| Crystal | Case | Method | Result |
|---|---|---|---|
| the gas-phase silylation Rh(EtCp)(chd) + SiH4 → Rh(SiH3)(chd) + EtCpH | EtCpH: 1-ethylcyclopentadiene, chd: 1,3-cyclohexadiene | ωB97X-D3(BJ) | reacting Rh-C bond length in reactant 1 2.21 Å; Mayer bond order of the reacting Rh-C bond in the first reactant 1.84; net charge on the Rh atom in reactant 1 by Hirshfeld partitioning 0.33 e; reacting H-Si bond distance in reactant 2 1.48 Å; Mayer bond index for the H-Si bond that reacts in the second reactant 0.96 |
| gaseous Rh(C2H4)⁺ | triplet, cation of: (ethylene)rhodium | ωB97X-D3(BJ) | center-to-ligand Rh-C separation 2.202 Å |